Computed values

Calculations on the homogeneous gas-phase silylation step RuCl4 + SiH4 → Ru(SiH3)Cl3 + HCl with ωB97X-D3(BJ) yield a H–Si interatomic distance for the bond undergoing reaction in the second reactant of 1.48 angstrom and a MBO of the reacting H–Si bond in reactant 2 of 0.96.